Computed values

r2SCAN+rVV10 gives a free-standing (011) film of 8 cation layers cut from polar orthorhombic (Pca21) HfO2 (polar axis c, with 3 H2O taken up on each face per 37 Å² cell) (remark: this method missed its lab check; includes the effect of the field from its faces' net charge; the bare film is only metastable) a ΔE per adsorbed H2O with respect to the clean film (negative when adsorption is favored) of -1.604 eV. r2SCAN on r2SCAN+rVV10 geometries gives a substrate-free Hf0.5Zr0.5O2 film 3 cation layers thick, cut parallel to the (101) plane of the tetragonal P42/nmc crystal (hkl for a 3.6 × 3.6 × 5.2 Å cell, Hf/Zr planes alternating, 4 × (O → 2 F) per face per 45 Å²) (remark: not checked against measurements; the bare film is only metastable; it may have no barrier to the lower form; only metastable) a surface reaction energy for HF on the bare film, per O swapped for 2 F with H2O eliminated (negative if downhill) of -1.471 eV. PBEsol on r2SCAN+rVV10 geometries gives a substrate-free ZrO2 film 6 cation layers thick, cut parallel to the (001) plane of the tetragonal P42/nmc crystal (indices based on a 3.6 × 3.6 × 5.2 Å unit cell, F substituted for 2 O per 26 Å² on each face, 2 F per O removed) (remark: not checked against measurements; the bare film is only metastable; it may have no barrier to the lower form; only metastable) a surface reaction energy for HF on the bare film, per O swapped for 2 F with H2O eliminated (negative if downhill) of -1.736 eV.